Calculated properties

Crystal & Symmetry & Case & Method & Remark & Result \\
\hline
gaseous SnH2(SiH3) & - & name: dihydrido(silyl)tin & B2GP-PLYP-D3(BJ)//ωB97X-D3(BJ) & not checked against measurements & VIE 7.88 eV; adiabatic ionization potential 7.12 eV; vertical EA 1.40 eV; adiabatic electron affinity EA_ad 2.09 eV; E(neutral) − E(anion) at the anion's equilibrium geometry 2.67 eV \\
lutetium monosilicide (LuSi) & Cmcm, orthorhombic & Lu$_{\mathrm{i}}$ defect, interstitial void site, not a split interstitial, lowest-energy configuration found & RPBE + dilute-defect thermodynamics & not checked against measurements & effective formation energy at 300 °C in the stoichiometric crystal 6.71 eV; Arrhenius formation energy at 300 °C in Lu-rich material (0.2 at.% excess Lu) 4.86 eV; Arrhenius formation energy at 300 °C in Si-rich material (0.2 at.% excess Si) 7.94 eV \\
Hf(NEtMe)4 adsorbed on amorphous SiO2 with 2.1 OSiMe3 and 2.1 OH per nm² & - & molecularly adsorbed at 0.69 per nm² & HSE06-D3//r²SCAN+rVV10 & not checked against measurements; one small patch, and a learned potential made the glass; the surface is metastable, as it has a lower form & E$_{slab}$+ads − E$_{slab}$ − E$_{ads}$,free -1.01 eV \\
Ir_2 supported on the 0.5 ML (2×1) phase of O chemisorbed in the threefold hollows of W(110) & - & lowest-energy structure found, surface reactions included & RPBE & the same calculation in r2SCAN+rVV10 missed its lab check; it reacts with the surface, and a lower structure may well be missing & average adatom–adatom binding energy per atom of the cluster, isolated-adatom reference (positive = attractive) -0.03 eV; formation energy per atom relative to the bulk metal 1.18 eV; binding energy per atom relative to free atoms (positive = bound) 5.35 eV \\
pair of neutral Rb and Xe atoms in vacuum & - & most stable electronic state found, plus sign indicates excess positive charge on the Xe side & scalar-relativistic r²SCAN & - & electric dipole moment at an internuclear distance of 3.5 Å 2.15 D; electric dipole moment at an internuclear distance of 3.75 Å 1.87 D; electric dipole moment at an internuclear distance of 4 Å 1.54 D \\
Ca/Zr co-doped rocksalt AlN with 25% Ca and 25% Zr on the cation sites & - & fully relaxed, single Al$_{24}$Ca$_{12}$Zr$_{12}$N$_{48}$ SQS & LDA & the same calculation in HSE06 missed its lab check & calculated VBM–CBM gap (counting any defect levels) 1.2 eV \\
clean AlN(10$\bar{1}$0) surface & - & reacted WF6 (split into F4W (on Al and N) and 2 × F (on Al)), θ = 1.08 nm⁻² & r²SCAN on r²SCAN+rVV10 geometries & other products may be lower & adsorption-induced vacuum level shift ΔE$_{vac}$ (relative to the surface without adsorbate) 1.97 eV \\
OH-terminated amorphous InGaZnO$_{4}$ (6.9 OH nm⁻²) & - & surface Ga atom (bonded to 5 O; 4.4 Å below the adsorbate-free surface's top heavy atom) beside intact adsorbed MgCp2, θ = 0.86 nm⁻² & r²SCAN+rVV10 & one small patch, and a learned potential made the glass; the surface is metastable, as it has a lower form; partly dissociated, with a bond stretched by over 18%; a bond of the surface opens & minimum Ga–O bond length 1.86 Å; Ga-O bond length (max) 2.03 Å \\
cleavage of the Si–Ge bond by aqueous OH⁻ in the SiH$_{2}$(GeH$_{3}$)-GeH$_{3}$ cluster model of SiGe & - & explicit solvation by 3 further H2O, 1 mol dm⁻³ etchant, direct mechanism involving no adduct, as an alternative to the lowest route found & r²SCAN-D4/SMD//B3LYP-D4 & this method missed its lab check; ωB97M-V's barriers for Ge and SiGe are far above those from measured etch rates & overall free-energy barrier ΔG‡ (25 °C, largest climb from the reactants or any earlier minimum) 56.8 kJ/mol \\
pair of neutral O and Ne atoms in vacuum & - & zero of energy at infinitely separated atoms, lowest electronic state obtained & scalar-relativistic PBE0 & not checked against measurements & V(r = 0.7 Å) 65.17 eV; V(r = 0.8 Å) 37.32 eV; V(r = 0.9 Å) 22.22 eV; V(r = 1 Å) 13.87 eV; V(r = 1.1 Å) 9.130 eV; V(r = 1.2 Å) 6.369 eV \\
one Ni atom on free-standing graphene with a divacancy & - & where it lands & r²SCAN+rVV10 & - & electrons lost by Ni according to Bader charge analysis 0.77 e; Hirshfeld spin moment of Ni 0.00 μB; total magnetization 0 μB; shortest Ni-C distance 1.86 Å \\
H interstitial at the SiO$_{2}$/Si$_{0.75}$Ge$_{0.25}$(110) interface (Si$_{0.75}$Ge$_{0.25}$ strained to Si) & - & 0.6 Å into the Si0.75Ge0.25 from interface 2, bonded to 2 Si at charge +1, bonded to 1 Si at charge -1, Fermi level at the VBM of Si0.75Ge0.25, against H2 molecules & r²SCAN & one site in one model; not checked against measurements & formation energy for a defect charge of +1 1.07 eV; formation energy for a defect charge of 0 1.40 eV; formation energy for a defect charge of -1 1.47 eV \\
clean Mo(110) surface & - & reaction MoCl5 → MoCl4* + Cl* at a full inhibitor layer of pentanenitrile (bound by BuCN → C5H8N* + ½ H2; 2.6 per nm²), less one molecule per cell,, 10 Pa gas pressure, 1.54 nm² cell & transition-state theory on r²SCAN+rVV10 & not checked against measurements; the product can fall back, so it assumes a further step that takes 1 s; with estimated vibrations & log10 of the site-normalised net rate (s⁻¹) at 250 °C, parallel reactions not considered 0.6; log10 of the site-normalised net rate (s⁻¹) at 400 °C, parallel reactions not considered 0.5; log10 of the site-normalised net rate (s⁻¹) at 550 °C, parallel reactions not considered 0.4 \\
amorphous HfO$_{2}$ surface with an OH density of 6.7 nm⁻² & - & reaction [C2H5O]* + HfCp(NMe2)3 → NMe2* + [C2H5O]Hf(C5H5)(NMe2)2 (HfCp(NMe2)3 = (cyclopentadienyl)tris(dimethylamido)hafnium) at a full inhibitor layer of ethanol (bound by EtOH + OH* → C2H5O* + H2O; 5.9 per nm²), 1.19 nm² of surface per supercell & optB88-vdW//r²SCAN+rVV10 & not checked against measurements; one patch of a glass that a learned potential made & overall reaction energy, separated reactants to separated products 0.52 eV \\
one fluorine atom introduced into the amorphous TiSi structure & - & single cell, lowest-energy site, Ti neighbors at 2.05, 2.15, 2.16 and 2.24 Å, no ZPE & RPBE on rescaled r²SCAN geometries & not checked against measurements; a learned potential made the glass & dissolution energy per atom from gaseous F$_{2}$ at the most stable site -2.68 eV \\
gas-phase reaction [Ga(OSiMe3)3]2 → 2 Ga(OSiMe3)3 & - & - & a collision-limit estimate on ωB97M-V//PBE0-D3(BJ) & not checked against measurements & upper bound on log10(k∞/s⁻¹) at 200 °C -5.2; upper bound on log10(k∞/s⁻¹) at 300 °C -0.4; upper bound on log10(k∞/s⁻¹) at 400 °C 2.9 \\
ZrO$_{2}$($\bar{1}$11) (monoclinic, hydroxylated, bridging OH at 4.5 nm⁻²) & - & surface Zr atom (bonded to 6 O, and to O of the adsorbate; 1.7 Å below the adsorbate-free surface's top heavy atom) beside reacted BuPO3H2 (split into C4H10O3P (on Zr) and H (on O)), θ = 0.75 nm⁻² & HSE06 ΔSCF on r²SCAN+rVV10 geometries & its lab check passed, but had no case like this; its calibration, in a metal, may not carry over; other products may be lower; less sure for a transition metal in a compound & Zr 3d5/2 BE (vs. E$_{vac}$ of the adsorbate-free surface, one-point calibration to experiment) 186.24 eV \\
C on S's site in free-standing monolayer WS2 (2H) under 4% biaxial tension & - & - & HSE06 & a lower bound, as the guest's own compounds aren't counted; not checked against measurements & neutral-defect formation energy (tungsten-rich, C from graphite) 2.61 eV; neutral-defect formation energy (sulfur-rich, C from graphite) 3.90 eV \\
zinc blende Al0.75Sc0.25N with Ca on 12.5% of the cation sites and compensating vacancies on 4.17% of the N sites & - & stress-free, one quasi-random Al30Sc12Ca6N46 cell & PBEsol & not checked against measurements & lattice parameter a 4.586 Å \\
pair of neutral Na and P atoms in vacuum & - & zero of energy at infinitely separated atoms, lowest electronic state obtained & scalar-relativistic PBE0 & not checked against measurements & V(r = 0.8 Å) 96.87 eV; V(r = 0.9 Å) 61.02 eV; V(r = 1 Å) 40.12 eV; V(r = 1.1 Å) 27.40 eV; V(r = 1.2 Å) 19.31 eV; V(r = 1.3 Å) 13.93 eV \\
tetragonal (P42/nmc) HfO$_{2}$ doped with Y on 6.25% of the cation sites, with compensating vacancies on 1.56% and uncompensated vacancies on 1.56% of the O sites & - & fully relaxed, single Hf$_{30}$Y$_{2}$O$_{62}$ SQS & PBEsol & not checked against measurements; the tetragonal cell is distorted, and is tetragonal only on average; the atoms moved further after the cell was relaxed, which leaves some stress & ε$_{∞}$ (mean) 5.27 \\
wurtzite Al0.75Sc0.25N with Ga on 8.33% of the cation sites & - & stress-free, one quasi-random Al32Sc12Ga4N48 cell, uniform polarization reversal through the layered hexagonal structure & r²SCAN & the same calculation in r2SCAN+rVV10 missed its lab check; real films switch at far lower fields & forward-switching intrinsic E$_{c}$, from the steepest gradient of the energy–polarization path 20.3 MV/cm; theoretical intrinsic coercivity from the steepest slope of the polarization-reversal path, backward 19.5 MV/cm \\
silicon (Si) & - & Au$_{\mathrm{Si}}$-H$_{\mathrm{i}}$ associate, charge +1, spin 1/2, about C1 symmetry, nucleus: Si with 3 Si at 2.33 to 2.36 Å and 1 Au at 2.49 Å, with the most spin & PBEsol on HSE06 geometries & - & spin density integrated over the atom's Voronoi cell 0.178 electrons \\
amorphous oxide with a metal composition of In:Ga:Zn = 4:2:3 & - & O atom (bonded to 2 In and 2 Zn at 1.92 to 2.17 Å), quenched sample no. 2, free of defects & r²SCAN & such values missed their lab check; a learned potential made the glass & C_Q(¹⁷O) 0.74 MHz; EFG asymmetry parameter η 0.60 \\
dissociation of adsorbed Ti(NH$_{2}$)Br into adsorbed Ti(NH)Br and H on the N/Ti-terminated TiN(100) surface & - & - & rev-vdW-DF2 & this method missed its lab check; the barrier may be too low, as DFT didn't follow the whole path & forward activation barrier from the adsorbed reactant 0.79 eV \\
short-circuited TaN(111)/ZnO(0001)/TaN(111) capacitor with a wurtzite film and Ta-terminated electrodes & - & 8 cation planes thick, rock-salt TaN strained to fit the film, single domain, at the interface that the polarization points toward & r²SCAN+rVV10 & not checked against measurements; an interface reacted; the film reconstructed here & distance between the film's outermost cation plane and the first electrode plane 3.18 Å; buckling Δz of the first electrode plane 0.00 Å; electrode Bader charge (half nearest the interface) 12.14 e/nm²; average atoms-in-molecules (AIM) charge q(O) of the film's outermost oxygen -1.35 e; maximum protrusion of film oxygen beyond the film's outermost cations 2.05 Å \\
gas-phase ion-pair formation e⁻ + InF3(py) → InF3⁻ + pyridine⁺ + e⁻ & - & py: pyridine & B2GP-PLYP-D3(BJ)//ωB97X-D3(BJ) & not checked against measurements & 0 K thermochemical threshold energy 8.31 eV \\
Ru-Al compound Ru$_{2}$Al$_{3}$ & I4/mmm, tetragonal & Cl$_{\mathrm{i}}$ defect & PBEsol & not checked against measurements & ΔE$_{f}$ relative to the most stable Cl site (Ru-rich limit set by E$_{f}$ = 0 for a native defect) 3.02 eV; ΔE$_{f}$ relative to the most stable Cl site (Al-rich limit set by E$_{f}$ = 0 for a native defect) 1.71 eV; relative formation energy of Cl (most stable site = 0) at chemical potentials midway between the two limits 2.29 eV \\
Ga-doped rutile TiO$_{2}$ with 1 Ga replacing Ti and 1 interstitial H per 16 formula units & - & lowest-energy config. found, stress = 0, SG P1, ideal rutile axes, a ≤ b & LDA & not checked against measurements; the rutile cell can't hold a distortion that may lower it; undoped rutile TiO2 comes out much too soft; includes local shifts around the defects & mean polar off-centring of titanium along the a axis 0.003 Å; mean polar displacement Δ_Ti along b 0.014 Å; mean Ti polar displacement ⟨u$_{c}$⟩ 0.010 Å; P$_{ion}$ (formal charges) 2.5 μC/cm² \\
amorphous In-Ga-Zn oxide (In:Ga:Zn = 2:1:1) & - & O atom (bonded to 1 In, 2 Ga and 1 Zn; 2.40 Å from the defect) at an O vacancy (charge 0; the missing O was bonded to 2 Ga and 1 Zn; nearest metals Ga at 1.4 Å, Ga at 1.5 Å, Zn at 2.1 Å, Ga at 2.8 Å and Ga at 3.7 Å) & r²SCAN & such values missed their lab check; a learned potential made the glass & C_Q(¹⁷O) 4.23 MHz; EFG asymmetry parameter η 0.47 \\
conversion of the ring species cyclo[CCCH$_{2}$CHCHCHCHCH]* to cyclo[CCCH$_{2}$CCHCHCHCH]* with release of H* onto Al/Ir-terminated IrAl(110) & - & - & rev-vdW-DF2 & - & C-H separation at the saddle point for the dissociating bond 1.70 Å; magnitude of the imaginary frequency at the transition state in the rigid-slab approximation 849 1/cm; net adsorbate charge at the transition state from Bader analysis -1.31 e; zero-point energy contribution to the forward activation barrier -0.17 eV \\
clean Si(001)-2×1, with one Sn atom just under the site & - & reaction AsH3(g) → AsH2* + H* (dissociative adsorption) at the two atoms of one dimer (bare Si and bare Si), 2.36 nm² cell & rev-vdW-DF2//r²SCAN+rVV10 & not checked against measurements & ΔE$_{rxn}$ from the separated reactants to the product -2.23 eV \\